According to ωB97M-V//ωB97X-D3(BJ), the unimolecular gas-phase decomposition of Ru(CO)2(PH3) to Ru(CO)2 + PH3 (remark: not checked against measurements) has a bond dissociation energy at 0 K of 1.34 eV.
According to CCSD(T)//ωB97X-D3(BJ), the gas-phase dissociation SbClBr → SbBr + Cl (remark: not checked against measurements) has a bond dissociation energy at 0 K of 3.11 eV.
At the PBE0-D3(BJ)//ωB97X-D3(BJ) level, the gas-phase dissociation MoO2Cl(NEt2) → MoO2(NEt2) + Cl (remark: not checked against measurements) shows a bond dissociation energy at 0 K of 4.35 eV.
According to B2GP-PLYP-D3(BJ)//ωB97X-D3(BJ), the gas-phase dissociation Ru(tBu-dad) → Ru + tBu-dad (tBu-dad: 1,4-di-tert-butyl-1,4-diazabutadiene) (remark: not checked against measurements; a ground state's spin is unsure; an atom's spin-orbit lowering may be too small) has a bond dissociation energy at 0 K of 2.51 eV.
At the ωB97M-V//ωB97X-D3(BJ) level, the gas-phase dissociation CuHCl → CuH + Cl (remark: not checked against measurements; the double hybrid and the other functionals disagree) shows a bond dissociation energy at 0 K of 2.50 eV.
According to r²SCAN-D4//ωB97X-D3(BJ), the gas-phase dissociation FeCpCl → FeCl + Cp (remark: not checked against measurements; a ground state's spin is unsure) has a bond dissociation energy at 0 K of 3.80 eV.
According to r²SCAN-D4//ωB97X-D3(BJ), the vapor-phase elimination of atomic Br from TaBr4 to give TaBr3 (remark: not checked against measurements; a ground state's spin is unsure) has a bond dissociation energy at 0 K of 3.92 eV.
According to B2GP-PLYP-D3(BJ)//ωB97X-D3(BJ), the gas-phase dissociation SbH2(vinyl) → SbH2 + C2H3 (remark: not checked against measurements) has a bond dissociation energy at 0 K of 2.73 eV.
At the CCSD(T)//ωB97X-D3(BJ) level, the unimolecular gas-phase decomposition of SnCl3(NH2) to SnCl3 + NH2 (remark: not checked against measurements) shows a bond dissociation energy at 0 K of 3.11 eV.
At the r²SCAN-D4//ωB97X-D3(BJ) level, the vapor-phase elimination of atomic H from Co(O)H2 to give Co(O)H (remark: not checked against measurements; the double hybrid and the other functionals disagree; a species has a lower, rearranged form; the neutral has a lower form) shows a bond dissociation energy at 0 K of 1.84 eV.
According to ωB97M-V//ωB97X-D3(BJ), the gas-phase dissociation Nb(NtBu)(NEt2)3 → Nb(NtBu)(NEt2)2 + NEt2 (remark: not checked against measurements) has a bond dissociation energy at 0 K of 3.55 eV.
According to PBE0-D3(BJ)//ωB97X-D3(BJ), the gas-phase dissociation AlH(OiPr) → AlH + OiPr (remark: not checked against measurements) has a bond dissociation energy at 0 K of 3.46 eV.
According to ωB97M-V//ωB97X-D3(BJ), the vapor-phase elimination of atomic F from TaF3(OH) to give TaF2(OH) (remark: not checked against measurements) has a bond dissociation energy at 0 K of 5.66 eV.
At the B2GP-PLYP-D3(BJ)//ωB97X-D3(BJ) level, the unimolecular gas-phase decomposition of TiCl3(NSi2H6) to TiCl3 + NSi2H6 (remark: not checked against measurements) shows a bond dissociation energy at 0 K of 4.12 eV.
According to B2GP-PLYP-D3(BJ)//ωB97X-D3(BJ), the gas-phase dissociation PH2(tBu) → PH2 + tBu (remark: not checked against measurements) has a bond dissociation energy at 0 K of 2.70 eV.
According to PBE0-D3(BJ)//ωB97X-D3(BJ), the gas-phase dissociation Mg(iPr)Cl → Mg(iPr) + Cl (remark: not checked against measurements) has a bond dissociation energy at 0 K of 4.68 eV.